We ran DD-PBE0 on HSE06 geometries on interstitial vanadium (V, which isn't a vacancy) in diamond cubic Si [Fd-3m] (charge +2, spin 3/2, about Td symmetry, nucleus: Si with 4 Si at 2.35 to 2.36 Å, 4.53 Å from the atom with the most spin, mean of 12 alike) and found that its atomic spin population (Voronoi partitioning) is 0.000 electrons.

When P substituting for Si paired with a C interstitial in 4H-SiC (4H polytype, charge +1, spin 1, on the hexagonal site of Si, about Cs symmetry, nucleus: Si with 4 C at 1.82 to 1.90 Å, 2.56 Å from the atom with the most spin) is calculated with r²SCAN on HSE06 geometries, the atomic spin population (Voronoi partitioning) is 0.031 electrons.

When interstitial Cu in m-HfO<sub>2</sub> (charge 0, spin 1/2, about C1 symmetry, nucleus: Hf with 7 O at 2.05 to 2.24 Å, 4.83 Å from the atom with the most spin) is calculated with r²SCAN on HSE06 geometries (remark: this charge is never the stable one), the atomic spin population (Voronoi partitioning) is 0.012 electrons.

We ran DD-PBE0 on HSE06 geometries on Nb on Si's site in alpha-quartz SiO2 [P3221] (charge -1, spin 1, about C2 symmetry, nucleus: Si with 4 O at 1.58 to 1.63 Å, 3.17 Å from the atom with the most spin, mean of 2 alike) and found that its atomic spin population (Voronoi partitioning) is 0.002 electrons.